Computed values

orthorhombic In5RhMg2 in No. 63
functional: r2SCAN
net magnetic moment: 0.00 μB/atom

Sc2GeTe in R-3m
functional: r2SCAN+rVV10
net magnetic moment: 0.00 μB/atom

NdSmTe3 in Pnma
functional: r2SCAN+rVV10
remark: 4f moments left out
net magnetic moment: 0.00 μB/atom

hexagonal Pb2Al6Co in No. 189
functional: r2SCAN
net magnetic moment: 0.00 μB/atom

tetragonal SnCoTi10Sb4 in No. 97
functional: r2SCAN
net magnetic moment: 0.10 μB/atom

triclinic AlGa15Ag16Se24S8 in No. 1
functional: HSE06
net magnetic moment: 0.00 μB/atom

orthorhombic Ni4Y3Si4 in No. 71
functional: r2SCAN
net magnetic moment: 0.00 μB/atom

KBaBiO4 in I4mm
functional: r2SCAN+rVV10
net magnetic moment: 0.00 μB/atom

trigonal CdBi8Ca8K7Cl48 in No. 147
functional: r2SCAN
remark: the magnetic order is undecided
net magnetic moment: 0.01 μB/atom

Pb2TiO4 in Pnma
functional: r2SCANh
net magnetic moment: 0.00 μB/atom

trigonal ScBi3Si6O18 in No. 143
functional: r2SCANh
net magnetic moment: 0.00 μB/atom

Ca2NBr in R-3m
functional: r2SCAN
net magnetic moment: 0.00 μB/atom

In6Se7 in P21/m
functional: r2SCAN+rVV10
net magnetic moment: 0.00 μB/atom

monoclinic Al15PdCu8O32 in No. 12
functional: r2SCAN+U
remark: the magnetic order is undecided
net magnetic moment: 0.12 μB/atom

tetragonal Hg2AgBS4 in No. 121
functional: r2SCAN
net magnetic moment: 0.00 μB/atom

monoclinic TiMn7Ba16O32 in No. 12
functional: r2SCAN+U
remark: the magnetic order is undecided
net magnetic moment: 0.05 μB/atom